Calculated properties

formula  space group  method  elastic constant (C11) [GPa]  elastic constant (C12) [GPa]  elastic constant (C13) [GPa]  elastic constant (C22) [GPa]  elastic constant (C23) [GPa]  elastic constant (C33) [GPa]
orthorhombic dysprosium nickel silicide (Dy2Ni3Si5)  Ibam, #72  DFT (r2SCAN)  246  113  96.0  240  90.8  232